| Formula | Symmetry | Case | Theory | Frequency below which heat is carried (50%) [cm-1] | Frequency below which heat is carried (90%) [cm-1] |
|---|---|---|---|---|---|
| K3NaTh2O6 | C2/c | at 300 K | r²SCAN | 47 | 184 |
| ScWF6 | R-3, no. 148 | T = 300 K | r2SCAN+U | 52 | 161 |
| La8O8Te3Se | P4/mmm | at 300 K | r²SCAN | 72 | 339 |
| calcite-type indium(III) borate | - | T = 300 K | r²SCAN | 89 | 181 |
| Cs3GdSb2O6 | P-3m1 | at 300 K | r²SCAN | 35 | 100 |
| ordered Zr0.5Ti0.5O2 | P2/c, no. 13 | T = 600 K | r²SCAN | 107 | 415 |
| SnGe2As3 | C2/m, no. 12 | T = 300 K | r2SCAN+rVV10 | 44 | 95 |
| Na2ZnSn2S6 | Fdd2, no. 43 | T = 300 K | r2SCAN+rVV10 | 29 | 143 |
| BaEu2PtO5 | P-4b2, no. 117 | T = 300 K | r²SCAN | 58 | 255 |
| Cu3ZnCr8Se16 | R3m | at 600 K | r²SCAN | 48 | 96 |
| half-Heusler NbRuSb | - | T = 600 K | r²SCAN | 86 | 184 |
| SrSi2-type barium silicide | - | T = 300 K | r²SCAN | 45 | 184 |
| SnVO4 | I41md | at 300 K | r2SCAN+U | 86 | 270 |
| K2SbB3O8 | P21/c, no. 14 | T = 600 K | r²SCAN | 61 | 416 |
| Cs4Au2BiSb | Amm2, no. 38 | T = 300 K | r2SCAN+rVV10 | 17 | 59 |
| CuNiAuO4 | Imma | at 600 K | r2SCAN+U | 53 | 155 |
| Ti2Ru3Sb2 | R3m | at 600 K | r²SCAN | 78 | 170 |
| Sr2NiMoO6 | I4/m | at 600 K | r2SCAN+U | 104 | 371 |
| Sr3AgBiO6 | R-3c, no. 167 | T = 300 K | r²SCAN | 44 | 181 |
| BaP3 | C2/m, no. 12 | T = 600 K | r²SCAN | 44 | 97 |
| Mg5MnSe6 | C2/m | at 300 K | r²SCAN | 45 | 131 |
| Ca2OsH6 | Fm-3m, no. 225 | T = 300 K | r²SCAN | 84 | 180 |
| SrCrP2O7 | P21/c, no. 14 | T = 600 K | r2SCAN+U | 56 | 223 |
| Th2N2Se | P-3m1, no. 164 | T = 300 K | r²SCAN | 74 | 120 |
| SrCaAg2As2 | P-3m1 | at 300 K | r²SCAN | 46 | 99 |
| Mn2SiSe4 olivine | - | T = 600 K | r²SCAN | 39 | 108 |
| CaCo(CO3)2 | R-3 | at 300 K | r2SCAN+U | 82 | 201 |
| Zn2SiF8 | C2/m, no. 12 | T = 300 K | r²SCAN | 59 | 180 |
| CdCl2-type nickelous chloride | R-3m, no. 166 | T = 600 K | r2SCAN+U+rVV10 | 89 | 163 |
| Gd3AlO6 | Cmc21, no. 36 | T = 300 K | r²SCAN | 53 | 164 |
| Sr6SnO8 | Fm-3m | at 600 K | r²SCAN | 52 | 152 |
| Na5InS4 | P21/m, no. 11 | T = 300 K | r²SCAN | 37 | 162 |